| Compound | Space group | Case | Functional | Remark | Result |
|---|---|---|---|---|---|
| half-Heusler hafnium nickel tin | No. 216 | -1.5% uniaxial strain along [111] | PET-MAD-S 1.6 (machine-learned potential) | without LO-TO splitting | maximum zone-center phonon frequency (no LO-TO splitting) 239 cm-1 |
| LuSi2NbO8 | No. 119 | +1.5% biaxial strain in the (001) plane | DFT-PBEsol | - | atomic volume 11.0 Å³/atom |
| CsBa2PI2 | P-6m2 | +1.12% shear strain between [0001] and [11-20] | DFT (LDA) | - | average nearest-neighbor distance 3.381 Å; shortest P–X distance (X in the first shell) 3.154 Å; maximum first-shell P–neighbour separation r_max 3.171 Å |
| Cs2SeBr3I3 | No. 160 | - | LAK | - | computed bandgap 1.48 eV |